DFT results

| Compound | Space group | Case | Functional | Result |
|---|---|---|---|---|
| LiYSe2 | I41/amd | - | r2SCAN meta-GGA | energy required to release solid Se 3.37 eV atom⁻¹; first-stage gravimetric selenium release capacity 15.6 % |
| monoclinic Gd₄N₂Se₂S | C2/m, monoclinic | - | r²SCAN+rVV10 | calculated direct band gap 1.65 eV |
| rhombohedral Na₂MgIn₂S₅ | R3m, rhombohedral | - | r2SCAN meta-GGA | mass density 3.71 g/cm3; energy above the lowest-energy combination of other phases 30 meV atom⁻¹; cohesive energy (E_coh) 3.53 eV atom⁻¹ |
| cubic Ni₃IrH | Pm-3m, cubic | - | r2SCAN meta-GGA | shear modulus G 94 GPa; tensile modulus 250 GPa |
| tetragonal Li₄CuAlSe₄ | I-42m, tetragonal | - | HSE06 hybrid DFT | calculated band gap 3.12 eV |
| cubic Ni₃CdH | Pm-3m, cubic | - | r2SCAN meta-GGA | largest atomic magnetic moment 0.29 μ_B; spontaneous magnetization 0.17 T; magnitude of the spin polarization at the Fermi level 77 %; FM stabilisation energy against the most favourable competing order 11 meV per magnetic atom |
| trigonal Ta₃CAs | P3m1, trigonal | - | a learned potential, which relaxed it where DFT didn't | relaxed volume (MLIP only) 14.97 Å³ per atom; E_form (relaxed and evaluated with an ML potential) -0.556 eV atom⁻¹; energy above the hull after geometry optimization with a machine-learning force field alone 149 meV atom⁻¹ |
| orthorhombic Mn₃PtZn | P2₁2₁2₁, orthorhombic | - | r2SCAN meta-GGA | mass density 9.41 g/cm3; energy above the lowest-energy combination of other phases 35 meV atom⁻¹; cohesive energy (E_coh) 3.73 eV atom⁻¹; DOS at EF 0.30 per eV per atom |
| orthorhombic Ta₃Ni₃IrB₂ | Amm2, orthorhombic | - | GGA-PBE | mass density 13.96 g/cm3; energy above the lowest-energy combination of other phases 46 meV atom⁻¹; cohesive energy (E_coh) 7.06 eV atom⁻¹; DOS at EF 0.42 per eV per atom |
| triclinic LiSiBO₄ | P1, triclinic | - | DD-r²SCANH | calculated band gap 10.91 eV |
| hexagonal scandium sesquichloride | P6₃22, hexagonal | - | r2SCAN meta-GGA | formation energy -1.89 eV atom⁻¹ |
| hexagonal ScPd₂Sn | P6₃/mmc, hexagonal | no spin | r2SCAN meta-GGA | mass density 8.43 g/cm3; cohesive energy (E_coh) 4.70 eV atom⁻¹; DOS at EF 0.484 per eV per atom |